DFT results

formula  case  method  result  observed
bromellite (BeO)  under biaxial strain of -1.5% in the (0001) plane, other dimensions fixed  HSE06@PBE  calculated lowest direct bandgap 9.848 eV  unstrained BeO (wurtzite, P63mc): band gap = 10.5 eV (approximate value)
rocksalt AgBr  -  r2SCAN  calculated energy gap 1.18 eV  band gap = 2.81 eV (approximate)